tetragonal titanium(II) hydride, (101) surface, d_slab = 5.0 Å; LDA; workfunction: 4.50 eV
Ru4Co3 (R-3m), (11-20) surface, d_slab = 5.2 Å; PBEsol; electronic density of states near the Fermi level (within about 0.2 eV): 1.436 states/eV per atom; spin polarization near the Fermi level: -8.97 %; largest on-site spin moment: 1.537 Bohr magnetons
LaMnRuSi2 (I-4m2), (100) surface, d_slab = 6.1 Å; PBEsol; net magnetic moment μ: 0.55 μB per atom
InAlP2 (P-4m2), neutral copper interstitial, 32-atom cell, chemical potentials of the pure elements; WC (remark: doubtful: it includes the strain energy of another functional's geometry); energy of formation: 1.59 eV